crystal & symmetry & case & method & calculated energy gap [eV] \\
\hline
rhombohedral Si5P6O25 & #148 & +2.4% isotropic strain within the (0001) plane & DFT-PBEsol & 5.3 \\